DFT results

According to PBEsol ΔSCF on r²SCAN+rVV10 geometries, a C atom (bonded to 3 H and N; one of 8 alike) of intact adsorbed Zr(NMe2)4 on SiO₂ (amorphous, 4.1 surface OH per nm²) (surface coverage 0.69 nm⁻²) (remark: not checked against measurements; one small patch, and a learned potential made the glass; the surface is metastable, as it has a lower form; at best metastable, as a reacted form is lower) has a core-level C 1s binding-energy shift (relative to C bonded to 3 H and N in gaseous Zr(NMe2)4) of -0.31 eV.

According to RPBE ΔSCF on r²SCAN+rVV10 geometries, a C atom (bonded to H, N and C, and to Mo of the surface; one of 2 alike) of intact adsorbed imidazole on clean Mo(110) (surface coverage 0.89 nm⁻²) (remark: not checked against measurements) has a core-level C 1s binding-energy shift (relative to C bonded to H, C and N in gaseous imidazole, 1.37 and 1.37 Å from its heavy neighbours, after adding the adsorbate-free surface's work function) of -1.61 eV.